DFT results

## Mg$_{5}$CaSe$_{6}$ in C2/m, +1.6% biaxial strain in the (100) plane, other dimensions held
HSE results
average nearest-neighbor distance: 2.727 angstrom
distance from selenium to the closest atom in its first coordination shell: 2.684 angstrom
largest Se–ligand distance in the first coordination shell: 2.916 angstrom

## Li2Ga3AlIn2 in Immm, on the lattice of Zn2Ga3AlIn2
r²SCAN results
average nearest-neighbor distance: 2.950 angstrom
average distance from the Li site to its 12 nearest neighbors: 2.970 angstrom

## Al$_{2}$In$_{3}$BAs$_{6}$ in P3m1, on the lattice of In3Al2BP6
r²SCAN results
average nearest-neighbor distance: 2.343 angstrom
avg. 1NN shell distance (As site): 2.407 angstrom

## tetragonal BaTiO3 in P4mm, +2.4% uniaxial strain along [110], other dimensions held
GGA-PBEsol results
average nearest-neighbor distance: 2.099 angstrom
distance from titanium to the closest atom in its first coordination shell: 1.843 angstrom

## Al$_{2}$In$_{3}$As$_{2}$Sb$_{3}$ in Cm, +2% biaxial strain in the (001) plane, other dimensions held
HSE results
average nearest-neighbor distance: 2.642 angstrom
distance from arsenic to the closest atom in its first coordination shell: 2.520 angstrom
largest As–ligand distance in the first coordination shell: 2.704 angstrom

## ZnMgCaSi$_{2}$ in I$\bar{4}$m2, on the lattice of CaAgZnSi2
r²SCAN results
average nearest-neighbor distance: 2.583 angstrom
average distance from the Mg site to its 4 nearest neighbors: 2.555 angstrom

## AuBa in Pnma, +1.5% uniaxial strain along [010], other dimensions held
r²SCAN results
average nearest-neighbor distance: 3.292 angstrom
distance from barium to the closest atom in its first coordination shell: 3.421 angstrom
largest Ba–ligand distance in the first coordination shell: 3.456 angstrom

## In$_{2}$PdY$_{6}$ in P$\bar{6}$2m, +3.6% shear strain between [1-100] and [11-20]
r²SCAN results
average nearest-neighbor distance: 3.105 angstrom
distance from palladium to the closest atom in its first coordination shell: 2.875 angstrom
largest Pd–ligand distance in the first coordination shell: 2.907 angstrom

## GeHfO$_{3}$ in P4mm
HSE results
remark: doubtful: two programs disagree under PBEsol
average nearest-neighbor distance: 2.046 angstrom
unit-cell parameter a: 4.013 angstrom
average distance from the Hf site to its 5 nearest neighbors: 2.026 angstrom

## CoCeSb$_{2}$ in P4/nmm, spins 90° spiral
GGA-PBEsol results
average nearest-neighbor distance: 2.803 angstrom

## C$_{13}$H$_{17}$Br$_{2}$N$_{5}$O$_{2}$Pt in P$\bar{1}$, on the lattice of C13H17Cl2N5O2Pt
rVV10 results
average nearest-neighbor distance: 1.208 angstrom
avg. 1NN shell distance (Br site): 2.456 angstrom

## ordered SnS$_{0.75}$Te$_{0.25}$ in Cmmm, on the lattice of Pb4S3Te
r²SCAN results
average nearest-neighbor distance: 3.012 angstrom
average distance from the Sn site to its 6 nearest neighbors: 3.063 angstrom

## NiNbTa in P4/nmm, on the lattice of TaNbPd
r²SCAN results
average nearest-neighbor distance: 2.743 angstrom
average distance from the Ni site to its 14 nearest neighbors: 2.900 angstrom

## Sn$_{2}$TaS$_{6}$ in R$\bar{3}$, +0.75% shear strain between [11-20] and [0001]
r2SCAN+rVV10 results
average nearest-neighbor distance: 2.497 angstrom
distance from tantalum to the closest atom in its first coordination shell: 2.469 angstrom
largest Ta–ligand distance in the first coordination shell: 2.470 angstrom

## Sn5Pb3Si2 in Imm2, on the lattice of Sn5Ge3Si2
r²SCAN results
average nearest-neighbor distance: 2.592 angstrom
average distance from the Pb site to its 4 nearest neighbors: 2.705 angstrom

## Sn$_{2}$NaYS$_{4}$ in P2/m, on the lattice of YAgSn2S4
r²SCAN results
average nearest-neighbor distance: 2.796 angstrom
average distance from the Na site to its 6 nearest neighbors: 2.839 angstrom

## cubic Mn$_{3}$B$_{7}$O$_{13}$Br, spins up-up-down
GGA-PBEsol results
average nearest-neighbor distance: 1.599 angstrom

## Sn$_{2}$PtLaSi in I4mm, on the lattice of LaPtGe2Si
r²SCAN results
average nearest-neighbor distance: 2.567 angstrom
average distance from the Sn site to its 4 nearest neighbors: 2.605 angstrom

## Al$_{2}$In$_{4}$Sb$_{3}$As$_{3}$ in P$\bar{4}$m2, on the lattice of In4Ga2Sb3As3
r²SCAN results
average nearest-neighbor distance: 2.644 angstrom
average distance from the Al site to its 4 nearest neighbors: 2.606 angstrom

## HfO2 in P42/nmc, +3% shear strain between [001] and [110]
HSE results
remark: doubtful: two programs disagree under PBEsol
average nearest-neighbor distance: 2.048 angstrom
distance from oxygen to the closest atom in its first coordination shell: 2.048 angstrom
largest O–ligand distance in the first coordination shell: 2.056 angstrom

## TaLaBa$_{2}$O$_{6}$ in C2/m, +1% uniaxial strain along [100], other dimensions held
r²SCAN results
average nearest-neighbor distance: 2.186 angstrom
distance from lanthanum to the closest atom in its first coordination shell: 2.385 angstrom
largest La–ligand distance in the first coordination shell: 2.409 angstrom

## ordered In$_{0.625}$Ga$_{0.375}$Te in Pm, +1.5% biaxial strain in the (001) plane, other dimensions held
GGA-PBEsol results
average nearest-neighbor distance: 2.809 angstrom
distance from tellurium to the closest atom in its first coordination shell: 2.707 angstrom
largest Te–ligand distance in the first coordination shell: 3.504 angstrom

## M'-type yttrium orthotantalate, +2.4% shear strain between [010] and [001]
HSE results
average nearest-neighbor distance: 1.970 angstrom
distance from tantalum to the closest atom in its first coordination shell: 1.863 angstrom
largest Ta–ligand distance in the first coordination shell: 2.205 angstrom

## Ti4WCu3 in P4/mmm, -4.5% biaxial strain in the (100) plane, other dimensions held
r²SCAN results
average nearest-neighbor distance: 2.598 angstrom
distance from copper to the closest atom in its first coordination shell: 2.580 angstrom
largest Cu–ligand distance in the first coordination shell: 3.131 angstrom